Computed values

crystal; symmetry; system; functional; remark; result
titanium niobium nitride TiNb₂N₃; P4/mmm; +3.38% shear strain between [110] and [001]; WC; -; density of states within about 0.4 eV of the Fermi energy 0.465 states/eV per atom
HfTiCN; Pm; -; DFT-LDA; -; density of states within about 0.4 eV of the Fermi energy 0.304 states/eV per atom
SbB₂N₃; P6₃/mmc; -; DFT-LDA; -; density of states within about 0.4 eV of the Fermi energy 0.413 states/eV per atom
WNbSe4; P-3m1; -; DFT-LDA; -; density of states within about 0.4 eV of the Fermi energy 0.386 states/eV per atom
Fe₉PtNi₂ intermetallic; P4/mmm; at 15 GPa; DFT (PBE); -; "density of states within about 0.4 eV of the Fermi energy 0.978 states/eV per atom; spin polarisation near the Fermi level -39.65 %; highest spin magnetic moment among all atomic sites 2.666 μ_B"
GeBi₂Ga₂Te₇; P3̄m1; on the lattice of GeBi2Sb2Te7; r2SCAN meta-GGA; -; density of states within about 0.4 eV of the Fermi energy 0.289 states/eV per atom
Ti₃Ta₃Ru₄Cu₂ intermetallic; P3̄m1; -2.4% biaxial strain in the (0001) plane; r²SCAN+rVV10; doubtful: the average over energy may be far from the value at the Fermi level itself, and can even change the other way; density of states within about 0.4 eV of the Fermi energy 0.492 states/eV per atom
Ti₂TaC₂Si; P6̄m2; -0.8% uniaxial strain along [11-20]; AM05; -; density of states within about 0.4 eV of the Fermi energy 0.361 states/eV per atom
lithium manganese oxide LiMn₄O₈; R3̄m; +1% uniaxial strain along [0001]; DFT (PBEsol); doubtful; "density of states within about 0.4 eV of the Fermi energy 0.311 states/eV per atom; spin polarisation near the Fermi level -98.77 %"
W3MoS2Te6; Pm; -1% biaxial strain in the (001) plane; DFT (PBEsol); -; density of states within about 0.4 eV of the Fermi energy 0.304 states/eV per atom
Fe2SbO5; I41/amd; -; DFT (PBEsol); doubtful; density of states within about 0.4 eV of the Fermi energy 0.461 states/eV per atom
ordered Hf₀.₅Zr₀.₅NbS₄; P2/m; -; BLYP; -; density of states within about 0.4 eV of the Fermi energy 0.670 states/eV per atom
ScB₇N₈; P6̄m2; -; r²SCAN+D3(BJ); -; density of states within about 0.4 eV of the Fermi energy 0.088 states/eV per atom
Ni3ZnO4; Pm-3n; -; r2SCAN meta-GGA; -; density of states within about 0.4 eV of the Fermi energy 0.251 states/eV per atom
Al₃B₃N₅P; P3m1; -; DFT-LDA; -; density of states within about 0.4 eV of the Fermi energy 0.066 states/eV per atom
trimolybdenum phosphide (Mo₃P); I4̄2m; -; DFT (PBEsol); -; density of states within about 0.4 eV of the Fermi energy 0.684 states/eV per atom